DFT results

* Co5Pt3Ni6 in P3m1: PET-OMat-S (machine-learned potential) GH 85.41 GPa, Hill-averaged Young's modulus 225.0 GPa, single-crystal elastic constant C11 352.5 GPa, single-crystal elastic constant C12 153.2 GPa, single-crystal elastic constant C13 123.2 GPa, single-crystal elastic constant C33 343.2 GPa
* Ni3C in R-3c, Be substituting for Ni, 1 in 24: GAM (remark: doubtful: it includes the strain energy of another functional's geometry) energy of substitution 0.51 eV
* Rb2RhF6 in P-3m1, K substituting for Rb, 1 in 6: HSE12 computed energy of the lowest unoccupied state relative to the highest occupied state 2.924 eV, total spin magnetic moment of the cell 3 μB, maximum spin magnetic moment on a single atom 0.826 μB
* AgAl in Fd-3m, (001) surface, 10.0 Å film: r2SCAN+D4 surface energy σ 1.29 J/m²
* KMnCl3 (potassium manganese chloride) in P4/mbm, (100) slab, d_slab = 10.3 Å: DFT (PBEsol) (remark: not the ground state) electron affinity χ 4.27 eV
* AlBaCu2 in C2/m: HSE06 hybrid DFT computed band gap 0.00 eV
* Al3NiPt in P3m1: r2SCAN+rVV10 DOS within ~0.4 eV of EF 0.219 states/eV per atom
* CN2Nb3 in R32, neutral N_{C}, 48-atom supercell: HSE06 hybrid DFT DOS within ~0.4 eV of EF 0.284 states/eV per atom